Computed values

We ran r2SCAN with spin-orbit coupling on Bi<sub>2</sub>Te<sub>3</sub> in P6<sub>3</sub>/mmc and found that its inversion energy by r2SCAN (negative if inverted) is -0.70 eV.
We ran r2SCAN with spin-orbit coupling on Y<sub>2</sub>Te<sub>3</sub> in Cmcm and found that its inversion energy by r2SCAN (negative if inverted) is 0.60 eV.
When Co<sub>3</sub>Ge<sub>7</sub> in Im-3m is calculated with r2SCAN with spin-orbit coupling, the inversion energy by r2SCAN (negative if inverted) is -0.36 eV.
We ran r2SCAN with spin-orbit coupling on Sc2Te3 in C2/m and found that its inversion energy by r2SCAN (negative if inverted) is -0.08 eV.